Relaxed structures from a DFT study of the step SiH3CH3(g) → SiH2CH3* + H* (at the two atoms of one dimer (bare Si and bare Si)) on clean Si0.5Ge0.5(001)-2×1

They can include metastable forms, forms that only their symmetry keeps from distorting, and reference structures, such as a clean host or a free molecule. Many lattices were held, and may come from another functional. Learned potentials proposed many of the starting structures, and made any amorphous part.

A slab (1 C, 55 Ge, 38 H and 58 Si atoms), relaxed in r2SCAN+rVV10 with the first 64 atoms held:
152
Lattice="15.6879 0 0 0 15.6879 0 0 0 23" pbc="T T F"
H 1.961 0.828 4.782
H 5.883 0.79 4.75
H 9.805 0.828 4.782
H 13.727 0.79 4.75
H 1.961 3.094 4.782
H 5.883 3.132 4.75
H 9.805 3.094 4.782
H 13.727 3.132 4.75
H 1.961 4.75 4.782
H 5.883 4.75 4.782
H 9.805 4.712 4.75
H 13.727 4.712 4.75
H 1.961 7.016 4.782
H 5.883 7.016 4.782
H 9.805 7.054 4.75
H 13.727 7.054 4.75
H 1.961 8.634 4.75
H 5.883 8.634 4.75
H 9.805 8.634 4.75
H 13.727 8.672 4.782
H 13.727 10.938 4.782
H 1.961 10.976 4.75
H 5.883 10.976 4.75
H 9.805 10.976 4.75
H 1.961 12.594 4.782
H 5.883 12.594 4.782
H 9.805 12.556 4.75
H 13.727 12.594 4.782
H 1.961 14.86 4.782
H 5.883 14.86 4.782
H 9.805 14.898 4.75
H 13.727 14.86 4.782
Si 1.961 1.961 5.75
Ge 5.883 1.961 5.75
Si 9.805 1.961 5.75
Ge 13.727 1.961 5.75
Si 1.961 5.883 5.75
Si 5.883 5.883 5.75
Ge 9.805 5.883 5.75
Ge 13.727 5.883 5.75
Ge 1.961 9.805 5.75
Ge 5.883 9.805 5.75
Ge 9.805 9.805 5.75
Si 13.727 9.805 5.75
Si 1.961 13.727 5.75
Si 5.883 13.727 5.75
Ge 9.805 13.727 5.75
Si 13.727 13.727 5.75
Si 0 1.961 7.137
Ge 3.922 1.961 7.137
Si 7.844 1.961 7.137
Ge 11.766 1.961 7.137
Ge 0 5.883 7.137
Si 3.922 5.883 7.137
Ge 7.844 5.883 7.137
Ge 11.766 5.883 7.137
Ge 0 9.805 7.137
Si 3.922 9.805 7.137
Si 7.844 9.805 7.137
Si 11.766 9.805 7.137
Ge 0 13.727 7.137
Ge 3.922 13.727 7.137
Si 7.844 13.727 7.137
Si 11.766 13.727 7.137
Si 7.823 0 8.48
Si 15.628 0.033 8.51
Si 3.976 3.948 8.48
Ge 7.832 3.894 8.533
Si 11.845 3.922 8.526
Ge 15.644 3.891 8.543
Ge 3.901 7.846 8.518
Si 15.657 7.844 8.522
Ge 7.813 7.873 8.539
Ge 11.779 7.877 8.54
Ge 3.959 11.738 8.53
Si 7.863 11.762 8.468
Si 11.793 11.766 8.47
Si 15.683 11.767 8.518
Ge 3.907 -0.001 8.572
Ge 11.78 15.655 8.563
Si 1.876 0.029 9.821
Ge 2.023 3.885 9.814
Ge 9.869 3.878 9.838
Si 1.898 7.878 9.818
Si 9.789 7.892 9.838
Si 1.951 11.739 9.794
Si 9.826 11.76 9.76
Si 9.742 15.656 9.827
Si 13.743 0.007 9.99
Ge 5.866 3.92 10.002
Si 13.716 3.904 9.998
Ge 5.849 7.859 10.024
Ge 13.751 7.87 10.013
Ge 5.958 11.761 9.978
Ge 13.74 11.777 9.961
Ge 5.906 15.68 10.001
Si 1.945 9.823 11.128
Si 9.84 9.842 11.115
Ge 1.944 13.718 11.144
Si 9.79 13.686 11.11
Si 1.964 1.93 11.179
Si 9.793 1.896 11.172
Ge 1.956 5.901 11.182
Ge 9.869 5.912 11.161
Si 13.717 1.96 11.359
Si 13.753 9.834 11.427
Si 13.771 13.757 11.378
Ge 5.837 1.956 11.487
Ge 5.867 5.887 11.483
Ge 13.751 5.859 11.465
Ge 5.871 9.822 11.493
Ge 5.914 13.71 11.485
Si 0.107 9.75 12.644
Ge 11.696 13.601 12.632
Ge 0.053 1.91 12.692
Si 3.755 2.034 12.729
Ge 11.695 2.097 12.704
Si 8.014 9.815 12.655
Si 3.741 9.905 12.691
Ge 11.672 9.869 12.68
Si 3.813 13.57 12.723
Si 0.053 13.828 12.714
Si 8.015 13.81 12.716
Ge 7.957 1.805 12.766
Ge 11.674 5.845 12.803
Si 0.105 6.017 12.761
Ge 7.973 5.977 12.752
Ge 3.82 5.767 12.862
Si 0.947 11.798 13.413
Si 0.958 3.972 13.487
Si 2.876 7.867 13.453
Si 8.936 11.807 13.453
Ge 2.927 15.631 13.521
Ge 10.782 15.677 13.5
Ge 8.933 3.896 13.6
Si 11.08 7.892 13.917
Si 8.681 7.951 13.946
Si 0.639 7.918 14.097
Si 11.233 3.928 14.242
Si 8.485 15.603 14.22
Ge 3.242 11.74 14.277
Ge 11.221 11.762 14.296
Ge 0.521 15.673 14.31
Ge 3.241 3.83 14.368
H 11.573 7.959 15.325
H 6.24 8.198 15.888
Si 7.692 7.908 16.063
H 7.421 5.457 16.275
H 8.994 5.968 16.908
C 7.934 6.23 16.855
H 8.278 8.991 16.898
H 7.527 6.215 17.869

A slab (1 C, 55 Ge, 38 H and 58 Si atoms), relaxed in rev-vdW-DF2 with the first 64 atoms held:
152
Lattice="15.6879 0 0 0 15.6879 0 0 0 23" pbc="T T F"
H 1.961 0.828 4.782
H 5.883 0.79 4.75
H 9.805 0.828 4.782
H 13.727 0.79 4.75
H 1.961 3.094 4.782
H 5.883 3.132 4.75
H 9.805 3.094 4.782
H 13.727 3.132 4.75
H 1.961 4.75 4.782
H 5.883 4.75 4.782
H 9.805 4.712 4.75
H 13.727 4.712 4.75
H 1.961 7.016 4.782
H 5.883 7.016 4.782
H 9.805 7.054 4.75
H 13.727 7.054 4.75
H 1.961 8.634 4.75
H 5.883 8.634 4.75
H 9.805 8.634 4.75
H 13.727 8.672 4.782
H 13.727 10.938 4.782
H 1.961 10.976 4.75
H 5.883 10.976 4.75
H 9.805 10.976 4.75
H 1.961 12.594 4.782
H 5.883 12.594 4.782
H 9.805 12.556 4.75
H 13.727 12.594 4.782
H 1.961 14.86 4.782
H 5.883 14.86 4.782
H 9.805 14.898 4.75
H 13.727 14.86 4.782
Si 1.961 1.961 5.75
Ge 5.883 1.961 5.75
Si 9.805 1.961 5.75
Ge 13.727 1.961 5.75
Si 1.961 5.883 5.75
Si 5.883 5.883 5.75
Ge 9.805 5.883 5.75
Ge 13.727 5.883 5.75
Ge 1.961 9.805 5.75
Ge 5.883 9.805 5.75
Ge 9.805 9.805 5.75
Si 13.727 9.805 5.75
Si 1.961 13.727 5.75
Si 5.883 13.727 5.75
Ge 9.805 13.727 5.75
Si 13.727 13.727 5.75
Si 0 1.961 7.137
Ge 3.922 1.961 7.137
Si 7.844 1.961 7.137
Ge 11.766 1.961 7.137
Ge 0 5.883 7.137
Si 3.922 5.883 7.137
Ge 7.844 5.883 7.137
Ge 11.766 5.883 7.137
Ge 0 9.805 7.137
Si 3.922 9.805 7.137
Si 7.844 9.805 7.137
Si 11.766 9.805 7.137
Ge 0 13.727 7.137
Ge 3.922 13.727 7.137
Si 7.844 13.727 7.137
Si 11.766 13.727 7.137
Si 7.836 0 8.499
Si 15.63 0.041 8.535
Si 3.975 3.955 8.498
Ge 3.893 7.846 8.542
Si 7.87 11.761 8.477
Si 11.783 11.767 8.485
Si 15.681 11.767 8.541
Ge 7.839 3.887 8.564
Si 11.851 3.922 8.554
Ge 15.645 3.888 8.576
Si 15.663 7.844 8.552
Ge 7.82 7.877 8.575
Ge 11.773 7.883 8.573
Ge 3.953 11.732 8.563
Ge 11.779 15.649 8.596
Ge 3.903 15.686 8.612
Si 1.935 11.736 9.844
Si 9.818 11.759 9.796
Si 1.868 0.037 9.88
Ge 2.035 3.888 9.878
Ge 9.881 3.865 9.903
Si 1.894 7.884 9.876
Si 9.792 7.895 9.911
Si 9.74 15.653 9.886
Si 13.752 0.012 10.027
Ge 5.859 3.918 10.047
Si 13.712 3.905 10.042
Ge 5.973 11.757 10.017
Ge 13.733 11.782 9.995
Ge 5.922 15.678 10.048
Ge 5.844 7.863 10.078
Ge 13.756 7.876 10.06
Si 1.938 9.829 11.194
Si 9.838 9.856 11.185
Ge 1.941 13.716 11.225
Si 9.783 13.676 11.169
Si 1.967 1.926 11.262
Si 9.794 1.879 11.264
Ge 1.966 5.914 11.287
Ge 9.878 5.907 11.26
Si 13.717 1.963 11.403
Si 13.782 13.768 11.423
Ge 13.756 5.858 11.536
Si 13.758 9.845 11.487
Ge 5.832 1.954 11.568
Ge 5.861 5.885 11.564
Ge 5.867 9.828 11.577
Ge 5.924 13.703 11.562
Si 0.101 9.75 12.72
Si 8.022 9.828 12.746
Ge 11.705 13.591 12.696
Ge 0.039 1.915 12.778
Si 3.747 2.03 12.83
Ge 11.719 2.126 12.807
Si 3.723 9.903 12.775
Ge 11.68 9.898 12.771
Si 3.82 13.532 12.823
Si 0.031 13.841 12.808
Si 8.03 13.813 12.808
Ge 7.957 1.789 12.883
Ge 11.692 5.839 12.933
Si 0.095 6.046 12.875
Ge 7.968 5.983 12.876
Ge 3.838 5.743 13.02
Si 0.932 11.805 13.504
Si 0.954 3.994 13.593
Si 2.85 7.86 13.551
Si 8.963 11.813 13.57
Ge 2.912 15.606 13.632
Ge 10.777 15.684 13.608
Ge 8.972 3.893 13.749
Si 11.095 7.913 14.032
Si 8.69 7.978 14.064
Si 0.597 7.947 14.251
Si 11.308 3.929 14.437
Ge 3.243 11.716 14.441
Si 8.455 15.578 14.384
Ge 11.275 11.781 14.464
Ge 0.47 15.678 14.464
Ge 3.242 3.79 14.555
H 11.593 8.003 15.453
H 6.2 8.221 15.972
Si 7.661 7.937 16.175
H 7.401 5.466 16.371
C 7.894 6.246 16.974
H 8.229 9.024 17.036
H 8.962 5.991 17.058
H 7.454 6.223 17.984

A slab (1 C, 55 Ge, 38 H and 58 Si atoms), relaxed in PBEsol with the first 64 atoms held:
152
Lattice="15.6879 0 0 0 15.6879 0 0 0 23" pbc="T T F"
H 1.961 0.828 4.782
H 5.883 0.79 4.75
H 9.805 0.828 4.782
H 13.727 0.79 4.75
H 1.961 3.094 4.782
H 5.883 3.132 4.75
H 9.805 3.094 4.782
H 13.727 3.132 4.75
H 1.961 4.75 4.782
H 5.883 4.75 4.782
H 9.805 4.712 4.75
H 13.727 4.712 4.75
H 1.961 7.016 4.782
H 5.883 7.016 4.782
H 9.805 7.054 4.75
H 13.727 7.054 4.75
H 1.961 8.634 4.75
H 5.883 8.634 4.75
H 9.805 8.634 4.75
H 13.727 8.672 4.782
H 13.727 10.938 4.782
H 1.961 10.976 4.75
H 5.883 10.976 4.75
H 9.805 10.976 4.75
H 1.961 12.594 4.782
H 5.883 12.594 4.782
H 9.805 12.556 4.75
H 13.727 12.594 4.782
H 1.961 14.86 4.782
H 5.883 14.86 4.782
H 9.805 14.898 4.75
H 13.727 14.86 4.782
Si 1.961 1.961 5.75
Ge 5.883 1.961 5.75
Si 9.805 1.961 5.75
Ge 13.727 1.961 5.75
Si 1.961 5.883 5.75
Si 5.883 5.883 5.75
Ge 9.805 5.883 5.75
Ge 13.727 5.883 5.75
Ge 1.961 9.805 5.75
Ge 5.883 9.805 5.75
Ge 9.805 9.805 5.75
Si 13.727 9.805 5.75
Si 1.961 13.727 5.75
Si 5.883 13.727 5.75
Ge 9.805 13.727 5.75
Si 13.727 13.727 5.75
Si 0 1.961 7.137
Ge 3.922 1.961 7.137
Si 7.844 1.961 7.137
Ge 11.766 1.961 7.137
Ge 0 5.883 7.137
Si 3.922 5.883 7.137
Ge 7.844 5.883 7.137
Ge 11.766 5.883 7.137
Ge 0 9.805 7.137
Si 3.922 9.805 7.137
Si 7.844 9.805 7.137
Si 11.766 9.805 7.137
Ge 0 13.727 7.137
Ge 3.922 13.727 7.137
Si 7.844 13.727 7.137
Si 11.766 13.727 7.137
Si 7.824 0 8.483
Si 15.624 0.036 8.513
Ge 7.836 3.891 8.543
Si 11.848 3.922 8.534
Si 3.979 3.951 8.482
Ge 3.898 7.846 8.521
Si 15.656 7.843 8.528
Ge 7.814 7.874 8.549
Ge 11.778 7.879 8.549
Ge 3.958 11.736 8.54
Si 7.865 11.762 8.464
Si 11.791 11.767 8.471
Si 15.68 11.767 8.519
Ge 3.901 -0.001 8.584
Ge 15.643 3.891 8.554
Ge 11.776 15.653 8.572
Si 1.867 0.034 9.836
Ge 2.03 3.882 9.83
Si 1.896 7.88 9.829
Si 1.943 11.736 9.802
Si 9.822 11.755 9.764
Si 9.738 15.651 9.843
Ge 9.875 3.868 9.861
Si 9.79 7.89 9.86
Si 13.744 0.01 9.994
Ge 5.865 3.917 10.014
Si 13.714 3.908 10.009
Ge 5.845 7.859 10.037
Ge 13.752 7.873 10.024
Ge 5.967 11.759 9.983
Ge 13.739 11.781 9.963
Ge 5.907 15.677 10.01
Si 1.942 9.824 11.139
Si 9.836 9.845 11.131
Si 9.786 13.677 11.121
Si 1.962 1.927 11.205
Si 9.795 1.883 11.205
Ge 1.96 5.907 11.21
Ge 9.865 5.907 11.196
Ge 1.941 13.716 11.161
Si 13.719 1.962 11.361
Si 13.755 9.843 11.432
Si 13.78 13.763 11.379
Ge 5.831 1.951 11.504
Ge 5.863 5.886 11.503
Ge 13.751 5.862 11.484
Ge 5.87 9.824 11.508
Ge 5.916 13.705 11.501
Si 0.106 9.75 12.648
Ge 11.702 13.587 12.632
Ge 0.046 1.92 12.712
Ge 11.711 2.12 12.732
Si 8.015 9.821 12.674
Si 3.734 9.91 12.699
Ge 11.676 9.895 12.693
Si 3.812 13.535 12.742
Si 8.018 13.828 12.733
Si 0.046 13.857 12.738
Ge 7.952 1.787 12.794
Si 3.75 2.035 12.752
Ge 11.678 5.838 12.84
Ge 7.965 5.99 12.797
Si 0.101 6.057 12.788
Ge 3.825 5.742 12.911
Si 2.85 7.857 13.425
Si 0.959 11.814 13.383
Si 8.967 11.821 13.432
Si 0.974 4 13.468
Ge 2.912 15.613 13.516
Ge 10.774 15.682 13.485
Ge 8.955 3.891 13.606
Si 11.088 7.908 13.928
Si 8.696 7.971 13.982
Si 0.626 7.946 14.15
Si 11.252 3.93 14.305
Ge 3.231 11.722 14.323
Ge 11.236 11.774 14.34
Si 8.484 15.595 14.271
Ge 0.516 0.003 14.353
Ge 3.229 3.807 14.424
H 11.581 7.99 15.352
H 6.277 8.258 15.964
Si 7.74 7.951 16.122
H 7.496 5.488 16.348
C 7.973 6.282 16.946
H 8.354 9.05 16.941
H 9.042 6.036 17.054
H 7.513 6.278 17.948
